compound, space group, functional, remark, electron effective mass [electron masses]
AuCaSbSr, F-43m, DFT-LDA, -, 0.12
Cd2InNaS2Se2, Fmm2, r²SCAN+D4, -, 0.18
NaAg2GaCl6, R3, DFT (PBEsol), -, 0.37
Ga4PAs2Sb, P-42m, r2SCAN meta-GGA, -, 0.06
Ga4Se7Sr, C2/c, r²SCAN+D4, -, 0.23
AsCs3S3, R3m, TASK, -, 0.74
Ca2Ga2Al2Se7S, Pm, DFT (PBEsol), -, 0.46
HfK2Li2Te4, C222, rev-vdW-DF2, -, 0.97
Al2BiInP2, Cm, TASK, -, 0.37
HfZrTiO6, P3m1, r²SCAN+D3(BJ), doubtful, 2.77
Mg2CdZnTe4, I-4, DFT-LDA, -, 0.11
Ag2CdS4Si, Pmn21, MS-PBEl, -, 0.22
La2SSe3Tl2, P3m1, DFT (PBEsol), doubtful, 0.81
CuMgNaSe4Sn, I-4, vdW-DF-C09, -, 0.09
Co2SbAsTe2, P21, PBEsol+U, doubtful: the gap is so narrow that the bands may be inverted, 2.05
Br6GeScTl, P312, MGGAC, doubtful, 3.55
AgAuLi6O2, P-6m2, mTASK, -, 1.41
AsBiCaSrZn, Cmc21, r2SCAN meta-GGA, doubtful, 0.11
BaIn2S2Se2, Cccm, AM05, -, 0.26
NaAgPtBr6, P312, r2SCAN meta-GGA, -, 1.53
AgInO4Zn2, I-42m, HSE06 hybrid DFT, -, 0.20
S3Se3SiSn2, P3m1, r²SCAN+D3(BJ), -, 0.49
GaInSe4Zn, I-4, r²SCAN+D3(BJ)-ATM, -, 0.15
Al7PSb6, I-4m2, r²SCAN+D4, -, 0.29